Q: What does MACE-MPA-0 (machine-learned potential) give for a neutral Te-on-Cr antisite in CrVSe2Te2 (space group P-6m2) (24-atom cell, from the pure elements) (remark: doubtful: it includes the strain energy of another functional's geometry)?
A: The defect formation enthalpy ΔH$_{f}$ is 2.8 eV.

Task: estimate the optB88-vdW result for a free-standing 2D crystal of MoWSe$_{3}$Te (space group #31) (2-layer) (remark: doubtful).
Answer: direction-averaged hole mass m$_{h}$ (harmonic mean) 0.602 m_e

Task: estimate the PET-OMat-S (machine-learned potential) result for a neutral N vacancy (V$_\text{N}$) in rock salt HfN (Hf-rich case, periodic cell with 32 atoms).
Answer: defect formation enthalpy ΔH$_{f}$ -0.2 eV

Q: What does PBE+D3(BJ) give for CrMoO$_{5}$S (space group #6)?
A: The G$_{H}$ is 10.16 GPa, the Young's modulus (Voigt–Reuss–Hill average) is 25.96 GPa and the Poisson's ratio (Voigt–Reuss–Hill average) is 0.278.

Task: estimate the PBEsol result for the (010) surface plane of ordered GeS$_{0.5}$Te$_{0.5}$ (space group #8) (8.1 Å thick) (remark: doubtful: it includes the strain energy of another functional's geometry).
Answer: surface formation energy 0.4 J m-2

Task: estimate the PBE+D3 result for the (100) surface plane of monoclinic Ga$_{2}$O$_{3}$ (17.9 Å thick).
Answer: ionization energy 7.0 eV

Task: estimate the r²SCAN result for a neutral Si-on-Zn antisite (Si$_\text{Zn}$) (site 2 of 2) in ZnSiO$_{3}$ (space group #8) (30-atom supercell).
Answer: calculated largest eigenvalue gap in the neighborhood of the Fermi level 2.526 eV and calculated HOMO-LUMO gap 2.526 eV

Task: estimate the PBEsol result for the (100) surface plane of WMgSr$_{2}$O$_{6}$ (space group #87) (8.3 Å thick).
Answer: mean nearest-neighbour distance 1.985 Å, film thickness (nucleus to nucleus) 7.762 Å and minimum interatomic distance 1.808 Å

Task: estimate the PBE result for the (10$\bar{1}$1) surface plane of Al$_{3}$Cu$_{2}$ (space group #166) (9.8 Å thick).
Answer: workfunction 4.2 eV

Q: What does LDA give for the (110) surface of Fe2CuNi (space group P4/mmm) (3.6 Å film)?
A: The average DOS within approximately ±0.2 eV of the Fermi level is 0.990 states/eV per atom, the spin polarization near the Fermi level is -70.66 % and the maximum spin magnetic moment on a single atom is 3.016 μ_B.

Q: What does rSCAN give for TiNbO$_{4}$ (space group #8) (remark: doubtful: it includes the strain energy of another functional's geometry)?
A: The formation energy is -3.0 eV per atom.

Task: estimate the PBEsol result for Hf$_{5}$C$_{2}$N$_{3}$ (space group #166) (remark: doubtful: it includes the strain energy of another functional's geometry).
Answer: formation energy -1.8 eV per atom

Task: estimate the LDA result for rock-salt ScN (space group Fm-3m).
Answer: average DOS within approximately ±0.4 eV of the Fermi level 0.045 states/eV per atom

Q: What does r²SCAN give for ordered W$_{0.25}$Mo$_{0.75}$N (space group #164)?
A: The average DOS within approximately ±0.4 eV of the Fermi level is 0.362 states/eV per atom.

Task: estimate the PET-MAD-S 1.6 (machine-learned potential) result for the (111) surface plane of fluorite CaF$_{2}$ (6.4 Å thick).
Answer: surface formation energy 0.5 J m-2
In experiments on it, the surface energy is 0.45 J/m² (single crystal, (111) face, low temperature, cleavage).

Task: estimate the PBE+D3(BJ) result for TaNb3N4Br4 (space group P3m1).
Answer: formation energy -0.6 eV per atom